crystal & space group & theory & formation energy [eV/atom] \\
\hline
tetragonal AgAlMg$_2$Te$_4$ & I-4 & r2SCAN+rVV10 & -0.70 \\
MgAl6O10 & Cm & r2SCAN0 & -3.32 \\
trigonal Sb$_2$Se & P-3m1 & r2SCAN+D4 & -0.14 \\
tetragonal As$_3$SY$_4$ & I4/mmm & r2SCAN+rVV10 & -1.99 \\
monoclinic O$_6$RuSr$_2$Ta & C2/m & r²SCAN & -2.75 \\
Pr2BiN & P4/nmm & r²SCAN & -1.36 \\
TiTaRu2 & Fm-3m & r²SCAN & -0.61 \\
Y5SiS4 & I4/m & r²SCAN & -2.05 \\
wurtz-stannite Ag$_2$CdS$_4$Si & - & r²SCAN & -0.58 \\
tetragonal ordered PbZr$_{0.5}$Ti$_{0.5}$O$_3$ & I4mm & r²SCAN & -2.62 \\
monoclinic CuSb$_3$Zr$_2$ & P2$_1$/m & r2SCAN+rVV10 & -0.54 \\
orthorhombic Mg$_3$N$_4$W & Pmn2$_1$ & HSE & -0.91 \\
monoclinic AsFe$_4$Ge$_3$ & Pm & r²SCAN & 0.03 \\
Cu2BeGeSe4 & I-4 & r²SCAN & -0.46 \\
cubic Ge$_6$Ir$_7$Y$_4$ & Im-3m & r2SCAN+rVV10 & -0.96 \\
orthorhombic BiSc$_3$Te$_2$ & Cmcm & r2SCAN+rVV10 & -1.21 \\